Computed values

| Compound | System | Method | Remark | Average phonon-defect relaxation rate 1/τ at 2 THz, force-constant change only [ns⁻¹] | Average phonon-defect relaxation rate 1/τ at 3 THz, force-constant change only [ns⁻¹] | Average phonon-defect relaxation rate 1/τ at 4 THz, force-constant change only [ns⁻¹] | Average phonon-defect relaxation rate 1/τ at 6 THz, force-constant change only [ns⁻¹] | Average phonon-defect relaxation rate 1/τ at 8 THz, force-constant change only [ns⁻¹] | Average phonon-defect relaxation rate 1/τ at 12 THz, force-constant change only [ns⁻¹] |
|---|---|---|---|---|---|---|---|---|---|
| beta-Si3N4 | Sn_Si, defect charge -2, off-center Sn resembling an interstitial next to a vacancy, scattering by free carriers excluded, 1e20 defects per cm³ | r²SCAN + T-matrix and Boltzmann transport | this method missed its lab check on dopants that give free carriers; the defect's scattering is probably a little low; this method makes the pure crystal's conductivity far too high | 1.1 | 18 | 20 | 180 | 170 | 160 |